cubic SnNb3, -2% isotropic strain within the (110) plane; r2SCAN+SOC (remark: doubtful: the cells may differ in a second way, such as a distortion that only some of them made, so their differences needn't come from the stated change); density of states within about 0.2 eV of the Fermi energy: 1.149 states/eV per atom
NaCl-type CrC; DFT-LDA; density of states within about 0.2 eV of the Fermi energy: 1.087 states/eV per atom; Fermi-surface average of vF: 2.880 10⁵ m/s; electron spin polarization in an energy window around EF: 33.52 %; maximum local spin moment: 0.517 μB
Ti2GaC MAX phase (P63/mmc), +3% biaxial strain in the (11-20) plane; DFT-LDA; density of states within about 0.2 eV of the Fermi energy: 0.365 states/eV per atom
FeAlCa6O2 (Fm-3m, cubic); GGA-PBEsol; density of states within about 0.2 eV of the Fermi energy: 1.079 states/eV per atom; electron spin polarization in an energy window around EF: -71.32 %; maximum local spin moment: 2.695 μB
Cu7Co (P-6m2, hexagonal); r²SCAN; density of states within about 0.2 eV of the Fermi energy: 0.561 states/eV per atom; electron spin polarization in an energy window around EF: -46.06 %; maximum local spin moment: 1.896 μB
BiTaMg (P4/nmm, tetragonal); r²SCAN; density of states within about 0.2 eV of the Fermi energy: 0.655 states/eV per atom
Bi2SnPb (Fm-3m, cubic); HSE; density of states within about 0.2 eV of the Fermi energy: 0.644 states/eV per atom; Fermi-surface average of vF: 10.58 10⁵ m/s
ZnMgGe (P6_3/mmc, hexagonal); r2SCAN+SOC; density of states within about 0.2 eV of the Fermi energy: 0.117 states/eV per atom
RhGa2 (P4/mmm), on the lattice of CoGa2; SCAN; density of states within about 0.2 eV of the Fermi energy: 0.371 states/eV per atom; Fermi-surface average of vF: 8.109 10⁵ m/s
Hg2ZrSb (I-4m2, tetragonal), -1.6% isotropic strain within the (001) plane; r²SCAN; density of states within about 0.2 eV of the Fermi energy: 0.449 states/eV per atom; Fermi-surface average of vF: 4.858 10⁵ m/s; E_strained − E_unstrained: 5.493 meV atom⁻¹; half-trace of the in-plane stress tensor (compression negative): -2.633 GPa
Hg2PbSSe2 (P3m1, trigonal); PBEsol+D3(BJ); density of states within about 0.2 eV of the Fermi energy: 0.173 states/eV per atom
BiSc3S2 (Immm, orthorhombic); GGA-PBEsol; density of states within about 0.2 eV of the Fermi energy: 0.494 states/eV per atom
Ru2Co3 (P4/mmm, tetragonal); BEEF-vdW; density of states within about 0.2 eV of the Fermi energy: 1.359 states/eV per atom; electron spin polarization in an energy window around EF: -23.16 %; maximum local spin moment: 1.768 μB
Mg6FeGe2 (P-62m, hexagonal), -3% isotropic strain within the (11-20) plane; HSE03; density of states within about 0.2 eV of the Fermi energy: 0.280 states/eV per atom; electron spin polarization in an energy window around EF: -20.30 %; maximum local spin moment: 3.082 μB
Al5Co4Ta (P4/mmm, tetragonal), -0.5% isotropic strain within the (001) plane; vdW-DF2; density of states within about 0.2 eV of the Fermi energy: 0.541 states/eV per atom; E_strained − E_unstrained: 0.546 meV atom⁻¹; half-trace of the in-plane stress tensor (compression negative): -1.327 GPa
AlZnTi (P6_3/mmc, hexagonal), uniaxial strain ∥ [1-100]: +2%; r²SCAN (remark: doubtful); density of states within about 0.2 eV of the Fermi energy: 0.476 states/eV per atom